Simulation summary

CrIn2KF10 (space group Pmma, No. 51) by PBE+U => formation energy -2.9 eV per atom
FeCo3GeSi3 (space group R3) by DFT-r2SCAN (remark: doubtful: it includes the strain energy of another functional's geometry) => formation energy -0.3 eV per atom
SnSi5C6 (space group P3m1, No. 156) by DFT-r2SCAN (remark: doubtful: it includes the strain energy of another functional's geometry) => formation energy -0.1 eV per atom
PdFe3Na3O8 (space group R-3m, No. 166) by DFT-PBE (remark: not the ground state; doubtful: the cells may be in different spin or electronic states, so their differences needn't come from the stated change) => formation energy -1.4 eV per atom
ordered Na0.5Li0.5Ta0.5Nb0.5O3 (space group R3, No. 146) by DFT-PBE (remark: doubtful: it includes the strain energy of another functional's geometry) => formation energy -2.6 eV per atom
Ta3CN2 (space group Ima2, No. 46) by DFT (LDA) (remark: doubtful: it includes the strain energy of another functional's geometry) => formation energy -1.3 eV per atom
Ga4SeS5, sheet by r2SCAN+D3(BJ) => formation energy -0.6 eV per atom
SnSc2NiO6 (space group P-6m2, No. 187) by DFT-r2SCAN (remark: doubtful: it includes the strain energy of another functional's geometry) => formation energy -2.5 eV per atom